Computed values

| Crystal | Space group | Theory | Result |
|---|---|---|---|
| monoclinic C4H6O3 | P21/c | r2SCAN+rVV10 | mean C Bader volume 7.9 Å^3; mean H Bader volume 4.5 Å^3; mean O Bader volume 16.3 Å^3 |
| Ag2TcF6 | P42/mnm | r2SCAN | electron band mass 4.70 m₀ |
| monoclinic Sc5Ag | Cm | r2SCAN | EFG tensor eigenvalue V_zz for Ag -4.74 ×10²¹ V/m²; (V_xx − V_yy)/V_zz at the Ag site 0.93 |
| tetragonal BiAmO2Cl2 | P4mm | r2SCAN | V/N 18.5 Å³/atom |
| Sr2Ga2F10·H2O | Cmce | HSE06 | calculated energy band gap 8.14 eV |
| monoclinic CuNiSe2 | Pc | r2SCAN | Cu 3d orbital occupancy per atom 9.6; occupied Cu 3d band centre relative to E_F -2.86 eV; Ni 3d orbital occupancy per atom 8.7; occupied Ni 3d band centre relative to E_F -2.14 eV; Se 4p orbital occupancy per atom 4.6; occupied Se 4p band centre relative to E_F -4.16 eV |
| C16H11N3 | P-1 | r2SCAN+rVV10 | shear modulus 4.6 GPa; Young's modulus of elasticity 12.2 GPa; lateral contraction ratio ν 0.33; density 1.44 g cm⁻³; K 11.6 GPa; universal anisotropy index A^U 6.2 |
| rhombohedral Cd3NpO6 | R-3 | r2SCAN+U | EFG tensor eigenvalue V_zz for Cd 4.91 ×10²¹ V/m²; (V_xx − V_yy)/V_zz at the Cd site 0.99 |